Simulation summary

At the r2SCAN+rVV10 level, benzotriazole adsorbed on bare NiAl(110) (coverage 1.08 per nm², intact) shows a shortest N-Al bond length between adsorbate and surface of 2.01 Å, a shortest N-Ni bond length between adsorbate and surface of 1.91 Å and a maximum change in N–N bond length upon adsorption of 0.041 Å.
According to r2SCAN+rVV10, SiMe3(NMe2) adsorbed on bare α-Al2O3(0001) (molecularly adsorbed at 0.73 per nm²) has a shortest N-Al bond length between adsorbate and surface of 1.99 Å, a largest Δd(Si-N) on adsorption of 0.094 Å, a largest Δd(C-N) on adsorption of 0.045 Å and a largest Δd(Si-C) on adsorption of -0.016 Å.